Simulation summary

With r²SCAN, we obtain for F on O's site next to Mg on Si's site in alpha-quartz SiO2 in P3221 (charge -1) a mean Bader charge per atom for 2 O atoms lying 2.2 Å from the defect center of -1.58 e, a Bader charge of one O atom 2.3 Å from the defect center of -1.59 e, a Bader charge of one Si atom 2.5 Å from the defect center of 3.24 e, a Bader charge of one O atom 3.0 Å from the defect center of -1.61 e, a Bader charge of one O atom 3.3 Å from the defect center of -1.61 e and a Bader charge of one Si atom 3.3 Å from the defect center of 3.21 e.
Calculations on Ag on Al's site in α-Al2O3 in R-3c (charge -2, atom: O with 3 Al at 1.77 to 1.86 Å and 1 Ag at 2.08 Å, 2.1 Å from the defect) with r²SCAN yield a QTAIM atomic charge of O in the ground state of -1.59 e and a defect-induced change in the Bader charge on oxygen of 0.08 e.
Calculations on a surface O atom (bonded to 3 Hf, and to Zn of the adsorbate; 1.6 Å below the adsorbate-free surface's top heavy atom) beside intact adsorbed ZnEt2 on hydroxylated monoclinic HfO2(-111) surface (2.3 terminal OH/nm², 2.3 bridging OH/nm²) (surface concentration Γ = 0.76 nm⁻²) with r²SCAN on r²SCAN+rVV10 geometries yield a Q_Bader of O (ground state) of -1.34 e and a Bader charge on O in the core-hole state, including the charge of the hole of -0.83 e.